DFT results

3C-SiC (space group F-43m), P on Si's site next to a vacancy of Si, 3C polytype, charge 0, spin 3/2, about Cs symmetry, nucleus: C with 1 P at 1.75 Å and 2 Si at 1.86 Å, 3.4 Å from the atom with the most spin by DD-PBE0 on HSE06 geometries -> isotropic HFCC for ¹³C 42.6 MHz, dipolar part of the ¹³C hyperfine interaction, (A∥ − A_iso)/2 11.8 MHz, N↑ − N↓ in the atom's Voronoi cell 0.393 electrons
cubic diamond (carbon), Be on a lattice site complexed with Mg on a lattice site, charge +1, spin 1/2, about Cs symmetry, nucleus: C with 4 C at 1.53 to 1.54 Å, 2.38 Å from the atom with the most spin, mean of 2 alike by DD-PBE0 on HSE06 geometries -> isotropic HFCC for ¹³C 20.5 MHz, dipolar part of the ¹³C hyperfine interaction, (A∥ − A_iso)/2 4.85 MHz, N↑ − N↓ in the atom's Voronoi cell 0.034 electrons